Formula, System, Method, Result
the reactant complex of the gas-phase protolysis Ga(CH3)(NH2)2 + NH3 → Ga(NH2)3 + CH4, singlet, ωB97X-D3(BJ), Ga-C internuclear distance for the bond broken in going from reactants to products 1.98 angstrom; Mayer bond order (MBO) of the Ga–C bond cleaved during the reaction 1.07; H-N internuclear distance for the bond broken in going from reactants to products 1.01 angstrom; Mayer bond order (MBO) of the H–N bond cleaved during the reaction 0.97; Ga-N internuclear distance for the bond formed in going from reactants to products 2.16 angstrom; gallium-nitrogen bond order from Mayer analysis for the bond that the reaction forms 0.40
homogeneous gas-phase protolytic reaction between Ga(C2H5)(NH2)2 and NH3 producing Ga(NH2)3 and C2H6, -, ωB97X-D3(BJ), "internuclear separation of the reacting Ga–C bond in the first reactant 1.96 angstrom; Mayer bond order of the reacting Ga-C bond in the first reactant 1.03; Hirshfeld partial charge on the Ga atom of the first reactant 0.52 e; bond distance d(H–N) (reactant 2, reacting bond) 1.01 angstrom; MBO(H–N) for the reacting bond in the second reactant 1.00"